Formula & Space group & Theory & Average DOS within approximately ±0.2 eV of the Fermi level [states/eV per atom] & Average band velocity magnitude at E_F [10⁵ m/s] \\
\hline
Mg2ScSn & P4/mmm & WC+SOC & 0.383 & 6.247 \\